{"formula": "zircon-type ScPO4", "case": "-0.75% uniaxial strain parallel to [110]", "xc": "DFT (PBEsol)", "lattice constant a [Å]": 6.575, "c lattice constant [Å]": 5.793, "calculated density [g/cc]": 3.712, "average nearest-neighbour interatomic distance [Å]": 1.645, "distance from scandium to the closest atom in its first coordination shell [Å]": 2.148, "longest Sc bond length in the first coordination shell [Å]": 2.253, "measured": "unstrained ScPO4 (tetragonal, I41/amd): density 3.7 g/cm³; unstrained ScPO4 (zircon, I41/amd): a = 6.574, c = 5.791 Å"}
{"formula": "Sr4Nb2O9", "sg": "P-3m1", "xc": "DFT (r2SCAN)", "lattice constant a [Å]": 5.781, "c lattice constant [Å]": 7.968, "calculated density [g/cc]": 4.898, "average nearest-neighbour interatomic distance [Å]": 2.124}